Simulation summary

With transition-state theory on r²SCAN+rVV10, we obtain for the reaction Ru(EtCp)2 → RuC14H17* + H* (Ru(EtCp)2 = bis(ethylcyclopentadienyl)ruthenium) at a full inhibitor layer of (dimethylamino)trimethylsilane (bound by SiMe3(NMe2) → SiC3H9* + C2H6N*; 0.7 per nm²) on dried amorphous SiO2 surface exposing strained Si sites (free OH density 1.4 nm⁻²) (1.45 nm² cell, gas at 10 Pa) (remark: not checked against measurements; an unconfirmed saddle; one patch of a glass that a learned potential made; the slab has a lower form; with estimated vibrations) an Arrhenius activation energy of the surface reaction starting from the adsorbed state at 250 °C of 1.96 eV, a base-10 logarithm of the Arrhenius A factor for reaction from the adsorbed precursor state in s⁻¹ at 250 °C of 11.1, a log10(k/s⁻¹) from the adsorbed state at 250 °C of -7.8, a base-10 logarithm of the reverse rate coefficient in s⁻¹ at 250 °C of 2.1 and a log10(forward TOF / s⁻¹) at 250 °C, without the back reaction of -12.9.

Calculations on the reaction Ru(acac)3 → C15H20O6Ru* + H* (by C-H scission; Ru(acac)3 = tris(acetylacetonato)ruthenium) on bare W(110) (1.48 nm² cell, gas at 10 Pa) with transition-state theory on rev-vdW-DF2//r²SCAN+rVV10 (remark: this method missed its lab check on sticking probabilities; a lower path may exist; crowded by its periodic images; the adsorbed molecule has a nearly broken bond) yield an Arrhenius activation energy of the surface reaction starting from the adsorbed state at 250 °C of 1.86 eV and a log10(k/s⁻¹) from the adsorbed state at 250 °C of -3.4.

Calculations on the reaction C8H17S* + H2O → OctSH + OH* at a full inhibitor layer of 1-octanethiol (bound by OctSH + OH* → C8H17S* + H2O; 4.2 per nm²) on a-HfO2 with a surface OH coverage of 6.7 per nm² (1.19 nm² cell, gas at 10 Pa) with transition-state theory on optB88-vdW//r²SCAN+rVV10 (remark: r2SCAN+rVV10 missed its lab check on layers' densities and losses; one patch of a glass that a learned potential made) yield an Arrhenius activation energy of the surface reaction starting from the adsorbed state at 250 °C of 0.71 eV, a log10(k/s⁻¹) from the adsorbed state at 250 °C of 5.8, a base-10 logarithm of the reverse rate coefficient in s⁻¹ at 250 °C of 2.4, an Ea for desorption of the gaseous product (Arrhenius, 250 °C) of 1.97 eV, a log10 of the desorption rate constant of the gaseous product in s⁻¹ at 250 °C of 1.3 and a log10 of the reactive sticking probability at 250 °C of -2.7.

Calculations on the reaction HfCp(NMe2)3 → C11H22HfN3* + H* (by C-H scission; HfCp(NMe2)3 = (cyclopentadienyl)tris(dimethylamido)hafnium) at a full inhibitor layer of butyl(dimethylamino)dimethylsilane (bound by SiMe2(nBu)(NMe2) → SiC8H20N* + ½ H2; 1.9 per nm²), less one molecule per cell, on bare (0001) face of ruthenium (1.57 nm² cell, gas at 10 Pa) with transition-state theory on rev-vdW-DF2//r²SCAN+rVV10 (remark: not checked against measurements; an unconfirmed saddle; the inhibitors move aside, over an unknown barrier; with estimated vibrations) yield an Arrhenius activation energy of the surface reaction starting from the adsorbed state at 250 °C of 0.57 eV, a log10(k/s⁻¹) from the adsorbed state at 250 °C of 7.6, a base-10 logarithm of the reverse rate coefficient in s⁻¹ at 250 °C of 5.5 and a log10 of the reactive sticking probability at 250 °C of -0.2.

With transition-state theory on r²SCAN+rVV10, we obtain for the reaction RuO(μ-O)2* + H2 → RuH(OH)(μ-O)2* on Si(100)-(2×1), with one H on each dimer atom, carrying the product of RuO4 → RuO3* + O* (with further changes of bonds, opening one of the surface's Si-Si bonds, with one of its O inserted into a bond of the surface) (1.18 nm² cell, gas at 10 Pa) (remark: not checked against measurements; its electronic state is in doubt; the precursor's own reaction is doubtful; the reference surface relaxed to a lower form; the surface rearranged as it relaxed) an Arrhenius activation energy of the surface reaction starting from the adsorbed state at 250 °C of 0.14 eV, a base-10 logarithm of the Arrhenius A factor for reaction from the adsorbed precursor state in s⁻¹ at 250 °C of 11.5 and a log10(forward TOF / s⁻¹) at 250 °C, without the back reaction of 2.7.

With transition-state theory on rev-vdW-DF2//r²SCAN+rVV10, we obtain for the reaction HfCl4 → HfCl3* + Cl* at a full inhibitor layer of butanoic acid (bound by nPrCOOH → C4H7O2* + ½ H2; 6.1 per nm²), less one molecule per cell, on bare (111) face of copper (1.48 nm² cell, gas at 10 Pa) (remark: not checked against measurements; from a constrained structure, not a true saddle; the inhibitors move aside, over an unknown barrier; the top may be a constrained point on the way into the layer; with estimated vibrations) an Arrhenius activation energy of the surface reaction starting from the adsorbed state at 250 °C of 0.95 eV, a log10(k/s⁻¹) from the adsorbed state at 250 °C of 2.9, a base-10 logarithm of the reverse rate coefficient in s⁻¹ at 250 °C of -6.7 and a log10 of the reactive sticking probability at 250 °C of -11.9.

Calculations on the reaction HfCp2Cl2 → Hf(C5H5)2Cl* + Cl* (HfCp2Cl2 = dichlorobis(cyclopentadienyl)hafnium) on bare c-TaN(100) (distorted) (1.54 nm² cell, gas at 10 Pa) with transition-state theory on r²SCAN+rVV10 (remark: this method missed its lab check on sticking probabilities; a structure isn't fully relaxed; its electronic state is in doubt; the ideal slab's distortion is peculiar to this cell) yield an Arrhenius activation energy of the surface reaction starting from the adsorbed state at 250 °C of 0.32 eV, a base-10 logarithm of the Arrhenius A factor for reaction from the adsorbed precursor state in s⁻¹ at 250 °C of 12.6, a log10(k/s⁻¹) from the adsorbed state at 250 °C of 9.5 and a log10(forward TOF / s⁻¹) at 250 °C, without the back reaction of 4.1.

With transition-state theory on rev-vdW-DF2//r²SCAN+rVV10, we obtain for the reaction Ta(NtBu)(NMe2)3 → Ta(NtBu)(NMe2)2* + NMe2* (Ta(NtBu)(NMe2)3 = (tert-butylimido)tris(dimethylamido)tantalum) at a full inhibitor layer of (dimethylamino)trimethylsilane (bound by SiMe3(NMe2) → SiC5H14N* + ½ H2; 2.0 per nm²), less one molecule per cell, on bare (110) face of molybdenum (1.54 nm² cell, gas at 10 Pa) (remark: not checked against measurements; with estimated vibrations) an Arrhenius activation energy of the surface reaction starting from the adsorbed state at 250 °C of 0.82 eV, a log10(k/s⁻¹) from the adsorbed state at 250 °C of 5.2, a base-10 logarithm of the reverse rate coefficient in s⁻¹ at 250 °C of 7.7 and a log10(forward TOF / s⁻¹) at 250 °C, without the back reaction of 4.0.

With transition-state theory on r²SCAN+rVV10, we obtain for the reaction MoO2Cl2 → MoO2Cl* + Cl* at a full inhibitor layer of benzaldehyde (bound by benzaldehyde → benzaldehyde*; 2.2 per nm²), less one molecule per cell, on TiN (100), bare (1.78 nm² cell, gas at 10 Pa) (remark: not checked against measurements; with estimated vibrations) an Arrhenius activation energy of the surface reaction starting from the adsorbed state at 400 °C of 1.11 eV, a base-10 logarithm of the Arrhenius A factor for reaction from the adsorbed precursor state in s⁻¹ at 400 °C of 13.2, a log10(k/s⁻¹) from the adsorbed state at 400 °C of 4.9, a base-10 logarithm of the reverse rate coefficient in s⁻¹ at 400 °C of 11.3 and a log10(forward TOF / s⁻¹) at 400 °C, without the back reaction of 4.1.

Calculations on the reaction N-H* + Ru(acac)2(CO)2 → N-Ru(acac)(CO)2* + Hacac (Ru(acac)2(CO)2 = bis(acetylacetonato)dicarbonylruthenium) on NH2/NH-terminated amorphous Si3N4 (4.3 NH2/nm², 4.3 NH/nm²) (2.33 nm² cell, gas at 10 Pa) with transition-state theory on ωB97M-V//r²SCAN+rVV10 (remark: r2SCAN+rVV10 missed its lab check on sticking probabilities; its edge-sharing tetrahedra may be unusually reactive; one patch of a glass that a learned potential made; the saddle may be that of another motion; the slab has a lower form) yield an Arrhenius activation energy of the surface reaction starting from the adsorbed state at 250 °C of 1.42 eV, a log10(k/s⁻¹) from the adsorbed state at 250 °C of -1.2, a base-10 logarithm of the reverse rate coefficient in s⁻¹ at 250 °C of 10.9 and a log10 of the reactive sticking probability at 250 °C of -12.5.

Calculations on the reaction [C8H18O3P]* + Mo(CO)6 → [C8H18O3P]Mo(CO)5* + CO at a full inhibitor layer of octylphosphonic acid (bound by OctPO3H2 → OctPO3H2*; 4.5 per nm²), less one molecule per cell, on amorphous Al2O3 with 7.2 OH per nm² (1.11 nm² cell, gas at 10 Pa) with transition-state theory on rev-vdW-DF2//r²SCAN+rVV10 (remark: not checked against measurements; one patch of a glass that a learned potential made; the reference layer relaxed to a lower form; the slab has a lower form; with estimated vibrations) yield an Arrhenius activation energy of the surface reaction starting from the adsorbed state at 250 °C of 1.95 eV, a log10(k/s⁻¹) from the adsorbed state at 250 °C of -6.5, a base-10 logarithm of the reverse rate coefficient in s⁻¹ at 250 °C of 11.6 and a log10 of the reactive sticking probability at 250 °C of -19.1.

Calculations on the reaction WF5* + H2 → WHF4* + HF on disordered RuO2 layer on Ru(0001), with 3.8 OH per nm² (a model of ruthenium's native oxide), carrying the product of WF6 → WF5* + F* (with further changes of bonds) (1.57 nm² cell, gas at 10 Pa) with transition-state theory on r²SCAN+rVV10 (remark: not checked against measurements; one patch of a glass that a learned potential made; the precursor's own reaction is doubtful) yield an Arrhenius activation energy of the surface reaction starting from the adsorbed state at 250 °C of 1.58 eV, a base-10 logarithm of the Arrhenius A factor for reaction from the adsorbed precursor state in s⁻¹ at 250 °C of 10.8, a log10(k/s⁻¹) from the adsorbed state at 250 °C of -4.5, a base-10 logarithm of the reverse rate coefficient in s⁻¹ at 250 °C of 9.7, an Ea for desorption of the gaseous product (Arrhenius, 250 °C) of 0.36 eV and a log10 of the prefactor of desorption of the gaseous product in s⁻¹ at 250 °C of 15.7.

With transition-state theory on ωB97M-V//r²SCAN+rVV10, we obtain for the reaction Ru(C6H6)(chd) → Ru(C6H6)* + chd (Ru(C6H6)(chd) = (benzene)(1,3-cyclohexadiene)ruthenium) on hydroxylated (-111) surface of monoclinic ZrO2, with 4.5 bridging OH groups per nm² (1.33 nm² cell, gas at 10 Pa) (remark: r2SCAN+rVV10 missed its lab check on sticking probabilities; a lower path may exist) an Arrhenius activation energy of the surface reaction starting from the adsorbed state at 250 °C of 2.15 eV, a log10(k/s⁻¹) from the adsorbed state at 250 °C of -7.8, a base-10 logarithm of the reverse rate coefficient in s⁻¹ at 250 °C of 4.8 and a log10 of the reactive sticking probability at 250 °C of -16.3.